Simulation summary

compound & symmetry & method & remark & top optical phonon [cm-1] & measured \\
\hline
RuO2 (ruthenia) & P42/mnm, no. 136 & DFT (PBEsol) & without LO-TO splitting & 716 & highest zone-centre phonon = 716 cm⁻¹ (rutile, single crystal, B2g, highest of Raman-active modes only, Raman scattering) \\
B20 PtAl & P213 & DFT (PBEsol) & without LO-TO splitting & 347 & - \\